Computed values

aqueous reaction Y(OH)<sub>2</sub>(H<sub>2</sub>O)-OSi(OH)<sub>3</sub> + HF (Y–O cleavage, Y silicate cluster model), microsolvated by 3 additional H2O, etchant at 1 M, associative route (new group binds the metal first), not the lowest identified by PBE0-D3(BJ)/SMD//B3LYP-D4 (remark: this method missed its lab check; the metal has fewer neighbors than in many solids, so may react far more easily than its film; the metal may hold too few waters; ωB97M-V's barriers on metals are below measured ones; forms with a further bridge, which can be much lower, were left out) → Gibbs energy barrier at 25 °C (largest rise from the reactants or any minimum reached first) 45.1 kJ/mol
the aqueous oxidation of the Si-Ge bond of Si(GeH3)(OH)2-GeH3 (a cluster model of SiGe) by H2O2 with NH3, 3 further explicit waters, etchant at 1 mol/L, its parts already together, multistep oxidation by ωB97M-V/SMD//B3LYP-D4 (remark: this method missed its lab check; ωB97M-V's barriers for Ge and SiGe are far above those from measured etch rates) → Gibbs energy barrier at 25 °C (largest rise from the reactants or any minimum reached first) 42.7 kJ/mol, log10 of the Eyring rate per bond in s⁻¹ (25 °C, 1 mol/L of preassociated etchant) 5.3